Simulation summary

compound; space group; functional; result
trigonal MnCa3Li5N6; P31m; r²SCAN; "density 2.79 g/cc; formation energy with respect to competing phases 27 meV per atom; atomisation energy per atom 3.83 eV/atom"
Ni4SnGe; Pmn21; r²SCAN; magnetization M 0.00 μB per atom
hexagonal Be3Mg2YSi3; P-6m2; r²SCAN; magnetization M 0.00 μB per atom
SbAsBr5F3; Cm; r2SCAN+D4; magnetization M 0.00 μB per atom
tetragonal YAgS2; I41md; PBE; mean atomic volume 22.3 Å3/atom
Ru2ZrSn; Fm-3m; r²SCAN; "density 10.27 g/cc; formation energy with respect to competing phases -192 meV per atom; atomisation energy per atom 6.02 eV/atom"
tetragonal ThAc2Te4; I-42d; r2SCAN+rVV10; E_form -1.63 eV/atom
tetragonal InCu2Y2; P4/mbm; r²SCAN; magnetization M 0.00 μB per atom
hexagonal BiRhCa; P-62m; r²SCAN; computed E_gap 0.00 eV
tetragonal Pd3MnGe; P4/nmm; PBE; E_form -0.36 eV/atom
tetragonal ordered Na0.5Li0.5ZnN; P-4m2; HSE06; computed Eg^dir 1.11 eV
rhombohedral BaHfB2O6; R-3c; HSE06; computed E_gap 6.70 eV